{"formula": "rhombohedral Sc2BaSnO6", "sg": "R3", "xc": "MACE-MPA-0 (machine-learned potential)", "arithmetic mean of the Voigt and Reuss shear moduli [GPa]": 57.83, "VRH Young's modulus [GPa]": 150.2, "C11 [GPa]": 236.7, "C12 [GPa]": 92.23, "C13 [GPa]": 72.36, "C33 [GPa]": 185.9}
{"formula": "orthorhombic ordered Hf0.25Ti0.75O2", "sg": "Cmmm", "case": "biaxial ε∥ = -3%, (100) plane", "xc": "DFT-r2SCAN", "unit cell dimension a [angstrom]": 6.639, "lattice constant b [angstrom]": 6.404, "c lattice constant [angstrom]": 5.879, "ρ_calc [g/cm^3]": 5.980, "average nearest-neighbor distance [angstrom]": 1.933, "minimum distance from Ti to its nearest neighbors [angstrom]": 1.917}
{"formula": "monoclinic ZrSi5C3Ge3", "sg": "Pm", "xc": "DFT-PBEsol", "unit cell dimension a [angstrom]": 7.499, "lattice constant b [angstrom]": 3.022, "c lattice constant [angstrom]": 8.414, "ρ_calc [g/cm^3]": 4.383, "average nearest-neighbor distance [angstrom]": 2.055, "conventional unit-cell parameter β [°]": 105.2}
{"formula": "TaSnSi8C10", "sg": "R3m", "xc": "PET-MAD-S 1.6 (machine-learned potential)", "V/N [A^3/atom]": 11.3}